Simulation summary

Q: What does r2SCAN+rVV10 give for Sc2Mg2Te5 in No. 164?
A: The mass per unit volume is 4.50 g/cm3, the E_compound − E_competing phases is 207 meV/atom, the energy of cohesion is 3.78 eV atom⁻¹ and the DOS at EF is 0.42 per eV per atom.

Task: estimate the r2SCAN meta-GGA result for RhSr3O5 in No. 71.
Answer: mass per unit volume 5.65 g/cm3, E_compound − E_competing phases 40 meV/atom and energy of cohesion 5.14 eV atom⁻¹

Task: estimate the r2SCAN meta-GGA result for FeMoSr in No. 129.
Answer: mass per unit volume 4.75 g/cm3, E_compound − E_competing phases 93 meV/atom, energy of cohesion 3.94 eV atom⁻¹ and DOS at EF 0.62 per eV per atom

Q: What does r2SCAN meta-GGA give for MnTa2Mg in No. 129?
A: The mass per unit volume is 10.66 g/cm3, the E_compound − E_competing phases is 37 meV/atom, the energy of cohesion is 5.24 eV atom⁻¹ and the DOS at EF is 0.40 per eV per atom.